At the PBE level, PbCsBr<sub>2</sub>I (Pmmm, No. 47) shows a harmonic average of the effective mass of holes over crystal directions of 0.816 m₀.
According to PBEsol, TaLaN<sub>2</sub>O (Fmmm, No. 69) ([010] axis strained uniaxially by -1%) (remark: doubtful) has a harmonic average of the effective mass of holes over crystal directions of 0.296 m₀.
At the PBEsol level, Zn<sub>2</sub>Cd<sub>2</sub>HgS<sub>5</sub> (R3m, No. 160) ((0001)-plane biaxial strain: +3%, cell clamped out of plane) shows a harmonic average of the effective mass of holes over crystal directions of 0.232 m₀, a strain-induced change in total energy of 16.91 meV atom⁻¹ and a mean in-plane normal stress in the tension-positive convention of 3.713 GPa.
According to PBEsol, Zn<sub>3</sub>CdSe<sub>2</sub>Te<sub>2</sub> (Pm, No. 6) (0.5 GPa) (remark: doubtful) has a harmonic average of the effective mass of holes over crystal directions of 0.458 m₀.
At the TPSS level, SnSiO<sub>4</sub> (Pc, No. 7) (-1% (001) biaxial strain) (remark: doubtful) shows a harmonic average of the effective mass of holes over crystal directions of 4.654 m₀.
According to PBEsol, HfZrO4 (Pmmn) (+2% biaxial strain in the (001) plane) (remark: doubtful) has a harmonic average of the effective mass of holes over crystal directions of 1.378 m₀.
According to PBE, Ba2ZrSnO6 (P4/mmm) (remark: doubtful) has a harmonic average of the effective mass of holes over crystal directions of 1.274 m₀.
At the r2SCAN level, ZnMg<sub>5</sub>S<sub>6</sub> (Cmmm, No. 65) shows a harmonic average of the effective mass of holes over crystal directions of 0.569 m₀.